[ωB97X-D3(BJ)] reactant complex of the gas-phase protolysis Nb((CH3)3CN)(N(CH3)2)3 + (CH3)3CNH2 → Nb((CH3)3CNH)((CH3)3CN)(N(CH3)2)2 + HN(CH3)2, in the singlet electronic state: H–N distance (bond formed in the reaction) = 2.56 Å, bond order (Mayer) of the H–N bond formed on going from reactants to products = 0.00
[HSE06-D3(BJ)//r2SCAN+rVV10] GaF3(01-12) at its fivefold site, ligand transfer F* + AlH(CH3)2 → H* + AlF(CH3)2, which hands H to a top Ga atom (originally bonded to 5 F), 2.01 nm² cell (remark: r2SCAN+rVV10 missed its lab check on barriers; a barrierless path may exist; a higher saddle may lie on the way; a lower path may exist; the saddle covers only a later part of the step; the saddle may be that of another motion): barrier height measured from the adsorbed state = 0.16 eV, TS energy relative to separated reactants = -2.57 eV, overall barrier including desorption (largest rise from any state to a later one) = 2.29 eV
[TASK] Hf on the Si site near the interface of HfO₂ on Si(001), 2.7 Å into the Si from interface 2, the lower (001) face of Si against HfO2, at a site bonded to 4 Si (remark: one site in one model; includes a wider rearrangement of the stack; not converged with the cell's size; its depth differs with its charge): effective U for charge state +1 = -0.11 eV
[HSE06 ΔSCF on r2SCAN geometries] amorphous Ga-Zn oxide (Ga:Zn = 1:5), Zn atom (with a share of the trapped electrons; neighbours O at 1.97, 1.98 and 2.12 Å; nearest metal Zn at 2.49 Å; 1.86 Å from the defect) at an O vacancy (charge 0; the missing O was bonded to 1 Ga and 3 Zn; nearest metals Zn at 1.4 Å, Zn at 1.8 Å, Zn at 1.9 Å, Ga at 3.0 Å and Zn at 3.4 Å) (remark: not checked against measurements; a learned potential made the glass; includes a lasting rearrangement of the glass): E_B(Zn 2p) − ⟨E_B(Zn 2p, defect-free film)⟩ = -0.23 eV
[r2SCAN+rVV10//rev-vdW-DF2] reaction Sc(Me-amd)Cp2(g) + Al(N(CH3)2)3(g) → ScAl(s) + 15/2 C2H2(g) + 5 HCN(g) + 17/2 H2(g), Me-amd: N,N'-dimethylacetamidinate (remark: this method missed its lab check, putting depositions too far uphill): reaction energy without zero-point or thermal corrections = 33.77 eV, reaction free energy at 200 °C with each gas at 1 bar = 17.60 eV, reaction free energy at 300 °C with each gas at 1 bar = 14.82 eV, reaction free energy at 400 °C with each gas at 1 bar = 12.01 eV
[LAK on r2SCAN geometries] a-In–Ga–Zn–O with cation ratio In:Ga:Zn = 10:1:1, O atom (bonded to 3 In and 1 Zn; 2.80 Å from the defect) at an O vacancy holding two H (charge 0; as two H on metals; the missing O was bonded to 2 In and 1 Ga; nearest metals In at 1.8 Å, In at 2.1 Å, Ga at 2.9 Å, In at 3.2 Å and In at 3.5 Å) (remark: such values missed their lab check; a learned potential made the glass): C_Q(¹⁷O) = 3.50 MHz
[r2SCAN] interstitial Ir in amorphous La₂Hf₂O₇, q = +1, average of the lowest-energy sites of the cells (remark: a learned potential made the glass): QTAIM charge of Ir = 0.41 e, spin moment of the whole cell (N↑ − N↓) = 0.0 μ_B
[r2SCAN+rVV10] hydroxylated m-ZrO₂(-111), 2.3 terminal OH, 2.3 bridging OH and 2.3 H₂O nm⁻², etch step *Zr + *OH + HCl(g) + H2O(g) → *Zr-Cl + H2O(g) + H2O(g) (HCl turning OH into H2O, with H2O as the proton's relay), A_cell = 1.33 nm²: highest occupied level of the slab relative to the vacuum level before reaction = -6.65 eV, slab conduction band minimum (CBM) including surface states, relative to vacuum, before reaction = -2.17 eV, position of the slab's highest occupied electronic level after the step and loss of any gaseous product (vacuum level set to zero) = -6.85 eV, vacuum-aligned lowest unoccupied level of the product slab, free of gaseous products = -2.41 eV
[PBEsol on HSE06 geometries] 4H-SiC [P63mc], B on C's site next to interstitial F, 4H polytype, charge -1, spin 1/2, on the quasi-cubic site of C, about Cs symmetry, nucleus: C with 4 Si at 1.88 to 1.90 Å, 3.04 Å from the atom with the most spin, mean of 2 alike (remark: this charge is never the stable one): isotropic HFCC for ¹³C = 8.52 MHz, axial component b of the carbon-13 hyperfine tensor (A∥ = a + 2b) = 2.90 MHz, spin-up minus spin-down electron count in the atom's Voronoi cell = 0.027 electrons
[RPBE//r2SCAN+rVV10] InN (10-10) surface, otherwise clean, reaction CH3* + H* → CH4(g) (recombinative desorption) at two bonded surface atoms (In-CH3 and N-H), in-plane supercell area 1.61 nm² (remark: r2SCAN+rVV10 missed its lab check on barriers): E_a = 2.33 eV, reverse barrier from the adsorbed products = 1.12 eV
[r2SCAN on HSE06 geometries] GaN, Mn–Cd complex (Mn(Ga)–Cd(Ga)), charge +1, spin 1, about Cs symmetry, nucleus: Mn with 4 N at 1.74 to 1.83 Å, part of the defect and with the most spin (remark: not checked against measurements): e²Qq/h (⁵⁵Mn) = 14.6 MHz
[r2SCAN+rVV10] amorphous-phase Al₂O₃, θ(F) = 7.2 nm⁻², ligand transfer F* + B(CH3)3 → CH3* + BF(CH3)2, which hands CH3 to a top Al atom (originally bonded to 2 O and 2 F), 1.11 nm² slab cell (remark: one patch of a glass that a learned potential made; the surface is metastable, as it has a lower form): zero-point vibrational energy correction to the barrier from the adsorbed state = 0.01 eV, zero-point contribution to the energy of the transition state above the separated reactants = 0.05 eV, ZPE correction to the adsorption energy before reaction = 0.04 eV, ZPE correction to the reaction energy (separated reactants → separated products) = 0.00 eV